## HCHO* -> CH2* + O* on δ-Ni2Si(100) with Ni termination, in the b < a < c setting
optB88-vdW//rev-vdW-DF2 results
remark: the same calculation in rev-vdW-DF2 missed its lab check
ETS − EIS, with the adsorbed reactant as initial state: 0.65 eV
ETS relative to the gas-phase reactant: -0.44 eV